When Ge3Si3N8 [Cc] (+3% equibiaxial strain in (010), other strain components zero) is calculated with PBE, the strain energy is 28.33 meV/atom and the mean in-plane stress (negative in compression) is 12.21 GPa.

When InTe [P63/mmc] (-1.2% (0001) biaxial strain) is calculated with PBE+D3, the strain energy is 1.701 meV/atom and the mean in-plane stress (negative in compression) is -0.765 GPa.

We ran PET-OMAD-S+D3(BJ) (machine-learned potential) on KLi4NbO5 [P-1] (-1.5% (001) biaxial strain) and found that its strain energy is 3.065 meV/atom and its mean in-plane stress (negative in compression) is -3.197 GPa.

When ZrTiSi4 [Amm2] (-2.4% (100) biaxial strain) is calculated with MACE-MPA-0 (machine-learned potential), the strain energy is 14.84 meV/atom and the mean in-plane stress (negative in compression) is -6.689 GPa.

We ran MEAM (force field) on MnFe2Co4Ni5 [Pmm2] (+1.6% (001) biaxial strain) and found that its strain energy is 4.231 meV/atom and its mean in-plane stress (negative in compression) is 3.660 GPa.

We ran SevenNet-l3i5 (machine-learned potential) on Zr3CN2 [C2/m] (+3% axial strain in the [100] direction) and found that its strain energy is 10.22 meV/atom and its uniaxial stress σ (positive in tension) is 8.513 GPa.

When AgCuS [Cmcm] (+1.5% (001) biaxial strain) is calculated with PET-OMat-S (machine-learned potential), the strain energy is 3.495 meV/atom and the mean in-plane stress (negative in compression) is 1.897 GPa.

We ran PET-MAD-S 1.6 (machine-learned potential) on Y2ScAlN4 [R3m] (under +1.5% shear between [1-100] and [11-20]) and found that its strain energy is 0.753 meV/atom and its shear stress τ is 1.373 GPa.

When In2GaAlS5O [Cm] (-2.4% axial strain in the [010] direction) is calculated with SevenNet-l3i5 (machine-learned potential), the strain energy is 3.508 meV/atom and the uniaxial stress σ (positive in tension) is -2.383 GPa.

We ran PET-OMat-S (machine-learned potential) on MnP-type PdSi [Pnma] (+1.5% biaxial strain in the (001) plane, other dimensions held) and found that its strain energy is 6.244 meV/atom and its mean in-plane stress (negative in compression) is 4.315 GPa.

When Ge4SSe3 [Pm] (+3.6% uniaxial strain along [100], other dimensions held) is calculated with LDA, the strain energy is 3.274 meV/atom and the uniaxial stress σ (positive in tension) is 1.577 GPa.

We ran MACE-MPA-0 (machine-learned potential) on MgAl2S4 [Fd-3m] (-0.5% biaxial strain in the (001) plane) and found that its strain energy is 0.276 meV/atom and its mean in-plane stress (negative in compression) is -0.466 GPa.